In the lab, PbF4 (tetragonal, I4/mmm) shows a density of 6.7 g/cm³ (298 K). With HSE06+D3, we obtain for PbF4 [C2/c] a density of 7.637 g/cm³, a mean distance to the nearest neighbour of 2.092 Å, a lattice constant a of 6.825 Å, a lattice constant b of 5.056 Å, a β of the conventional cell of 93.84 ° and a mean distance from the Pb site to its 4 nearest neighbours of 2.092 Å.
With HSE06, we obtain for Li10 P2 Se12 Si1 [#105] (under uniaxial strain of +1% in the [100] direction) a volume of 23 Å³/atom.
Calculations on ordered PtS1.6Se0.4 [#164] with TPSSh yield a computed band gap of 1.1 eV.
With MACE-MPA-0 (machine-learned potential), we obtain for Hf3 Mg1 N4 [#139] a shear modulus (Hill average) of 138.8 GPa, a Young's modulus (Hill average) of 348.0 GPa, an elastic constant C11 of 435.3 GPa, an elastic constant C12 of 139.1 GPa, an elastic constant C13 of 139.3 GPa and an elastic constant C33 of 407.7 GPa.
With PBEsol, we obtain for Hf1 Nb1 S8 Zr2 [#21] an energy of formation of -1.3 eV/atom.
Calculations on La1 Pd6 Zr1 [#123] with r2SCAN yield an energy of formation of -0.8 eV/atom.
Calculations on Mo4 Ni1 Ti5 [#123] with r2SCAN+rVV10 yield a density of states within about 0.2 eV of the Fermi level of 1.240 states/eV per atom.
With MS0, we obtain for Ba2AuAg3Ge4 [P-4m2] (at 6 GPa) a density of states within about 0.2 eV of the Fermi level of 0.442 states/eV per atom.
With r2SCAN, we obtain for Ag4 Pd2 Ti1 [#12] (P = 10 GPa) a lattice constant a of 9.232 Å, a lattice constant b of 3.723 Å, a lattice constant c of 6.271 Å, a density of 10.73 g/cm³, a mean distance to the nearest neighbour of 2.678 Å and a shortest distance from Ti to its first shell of neighbours of 2.636 Å.
With EV93, we obtain for ordered Hf0.5Zr0.5Ag4 [#12] (under uniaxial strain of +3.6% in the [100] direction) a density of states within about 0.2 eV of the Fermi level of 0.435 states/eV per atom.
With MACE-MPA-0 (machine-learned potential), we obtain for LaPtGaO6 [P312] an energy of formation of -1.8 eV/atom.
With PBEsol, we obtain for Ag12 Cu1 In3 [#123] (under uniaxial strain of +1.2% in the [110] direction) a density of states within about 0.4 eV of the Fermi level of 0.288 states/eV per atom and a uniaxial stress, positive in tension of 1.151 GPa.
Calculations on Pd5Ni [P-62m] with HSEsol yield a computed band gap of 0.0 eV.
With r2SCAN, we obtain for Cr1 Fe3 Li4 O8 [#10] (-2.4% (001) biaxial strain, out-of-plane dimension fixed) a mean distance to the nearest neighbour of 2.017 Å, a shortest distance from Li to its first shell of neighbours of 2.074 Å and a longest distance from Li to its first shell of neighbours of 2.107 Å.
With PBEsol, we obtain for F10 Ge1 In2 Pb1 [#5] (remark: doubtful) a hole mass (harmonic mean over directions) of 3.595 m_e.
With HSEsol, we obtain for Hf1 Te6 V1 Zr1 [#8] (ferromagnetic (010) sheets with alternating magnetization) a largest spin moment on one atom of 2.042 μB.
With r2SCAN, we obtain for Ca3LaRh4Sn8 [Cm] (at 2 GPa) a density of states within about 0.4 eV of the Fermi level of 0.370 states/eV per atom.
With r2SCAN, we obtain for Al7 N2 P5 [#119] (remark: doubtful) a hole mass (harmonic mean over directions) of 0.408 m_e.
Calculations on Br2 Cs1 Cu1 [#129] with PET-OMAD-S (machine-learned potential) (remark: without LO-TO splitting) yield a top optical phonon of 189 cm-1.
Calculations on MnCo2Ir2ZnGa2 [P4mm] with BEEF-vdW yield a net moment of 0.6 μB/atom.
Calculations on B3 N4 Sc1 [#215] with PET-MAD-S 1.6 (machine-learned potential) yield a bulk modulus of 255 GPa.
With PBEsol+DMFT, we obtain for Hf1 S1 Se7 Ti3 [#8] (keeping the Sn3HfSSe7 lattice) a largest lasting moment of a d shell in the paramagnet of 0.058 μB and a largest instantaneous moment of a d shell of 1.438 μB.
Experiment gives Mg2C3 (Pnnm) a formation enthalpy of 80 kJ/mol (298 K). Calculations on Mg2C3 [Pnnm] with PBEsol yield an energy of formation of 0.2 eV/atom.
With HSE06, we obtain for infinite-layer YNiO2 [P4/mmm] (remark: doubtful) a shear modulus (Hill average) of 66.34 GPa, a Young's modulus (Hill average) of 175.4 GPa, an elastic constant C11 of 370.2 GPa, an elastic constant C12 of 156.9 GPa, an elastic constant C13 of 41.20 GPa and an elastic constant C33 of 297.7 GPa.